Simulation summary

C dangling bond (backed by three Si, a C adatom on the hollow site) near the interface of SiO2 on the polar faces of 4H-SiC (model 4), 0.4 Å into the amorphous SiO2 from interface 1, the Si face, (0001), of 4H-SiC against SiO2 | HSE06 (remark: one site in one model) | integrated spin density in charge state -1 0.00 μB | C–Si bond length, the shortest bond of the C atom, in charge state -1 1.876 Å | IAO partial charge on C (charge state -1) -1.02 e
O vacancy with added N near the amorphous Al2O3/amorphous InGaZnO4 interface, 5.1 Å into the amorphous Al2O3 from interface 2 | HSE06 (remark: one site in one model) | integrated spin density in charge state +2 1 μB | N–O bond length, the shortest bond of the N atom, in charge state +2 1.361 Å | IAO partial charge on N (charge state +2) -0.34 e | largest atomic Hirshfeld spin population, on N, charge state +2 0.61 μB